- Zn3FeO4 in Amm2: HSE06 maximum absolute site-projected moment within Fe spheres 3.30 μ_B
- NbNi9Al2 in P4/mmm: r2SCAN R at λ = 450 nm 60 %, R at λ = 550 nm 63 %, R at λ = 633 nm 65 %, R at λ = 650 nm 66 %
- Sr2CaMoO6 in Fm-3m: r2SCAN maximum oxygen nuclear quadrupole resonance (NQR) frequency 0.269 MHz
- Fe2ScO2(BO3) in Pbam: r²SCAN+U single-crystal elastic constant C11 270 GPa, single-crystal elastic constant C12 114 GPa, single-crystal elastic constant C13 104 GPa, single-crystal elastic constant C22 349 GPa, single-crystal elastic constant C23 96.4 GPa, single-crystal elastic constant C33 230 GPa
- NaCu2(SO4)2(OH)·H2O in Cm: r2SCAN effective mass of electrons 26.00 m_0
- CaPdSn3 in I4mm: r2SCAN (remark: metallic, and in good metals electrons carry most of the heat) Pugh's ratio B/G 5.08, longitudinal elastic wave velocity (v_l) 3.56 km s⁻¹, transverse sound velocity 1.40 km s⁻¹, average sound speed v_avg 1.59 km s⁻¹, Debye temperature θ_D 161 K, amorphous limit of the lattice thermal conductivity 0.41 W/mK
- Na2Ba5Br12 in C2/m: r²SCAN+rVV10 volume per atom 37 Å^3/atom
- InGa4 in Fmmm: r2SCAN PDOS(E_F) of indium 5s orbitals per eV per atom of In 0.11, PDOS(E_F) of indium 5p orbitals per eV per atom of In 0.24, PDOS(E_F) of gallium 4s orbitals per eV per atom of Ga 0.10, PDOS(E_F) of gallium 4p orbitals per eV per atom of Ga 0.23